First-principles data

When unstrained AgCl (Fm-3m) is measured, the smallest direct gap is 5.15 eV (single crystal, direct transition at zone centre). We ran DFT (LDA) on NaCl-type silver monochloride ((001)-plane biaxial strain: -1%) and found that its theoretical Eg^dir is 3.188 eV.

When a two-dimensional crystal of In4TeSeS2 is calculated with DFT-r2SCAN, the conduction-band effective mass is 0.22 m₀.

When half-Heusler MgCuSn is calculated with DFT (LDA), the enthalpy of formation is -0.22 eV per atom.

We ran SevenNet-0 (machine-learned potential) on MoCo9 in P-6m2 ((0001)-plane biaxial strain: -1.6%) and found that its volume is 11.3 Å³ per atom.

We ran AM05 on a two-dimensional crystal of MoSTe (+2% equibiaxial in-plane strain) (remark: doubtful) and found that its ionization potential is 4.28 eV.

We ran DFT (LDA) on Li2CdPb in Fm-3m (with the lattice vectors of Li2CdSb) and found that its DOS within ~0.2 eV of EF is 0.323 states/eV per atom.

When CoNiO2 in P2/m is calculated with rigid-ion Morse (force field) (remark: doubtful), the volume is 9.4 Å³ per atom.

When HfTaNi6 in P-6m2 is calculated with DFT-PBE, the DOS within ~0.2 eV of EF is 0.471 states/eV per atom.